Calculated properties

1. cubic perovskite BaZrO3, Si-for-O substitution (SiO), 8.33% Si doping: PBEsol+SOC calculated widest gap in the density of states around EF 0.856 eV, calculated energy separation between the highest filled and lowest empty states 0.129 eV; vs measured: undoped BaZrO3 (cubic perovskite, Pm-3m): band gap = 5.3 eV